Computed values

Q: What does HSE06 give for CaMnF6 (100) in C2/m (7.8 Å thin film)?
A: The surface energy is 0.3 J/m2.

Task: estimate the PBEsol result for a neutral aluminum vacancy (site 3 of 3) in Sc4Al3N7 in Cm (supercell size: 42 atoms, reference: pure elements) (remark: doubtful).
Answer: energy of formation 7.4 eV

Task: estimate the HSE06 result for Sc4CSeS2 in Cmmm.
Answer: compression modulus 112 GPa

Task: estimate the r2SCAN result for a neutral strontium vacancy in Sr2HfPtO6 in C2/m (supercell size: 30 atoms, reference: pure elements).
Answer: energy of formation 8.2 eV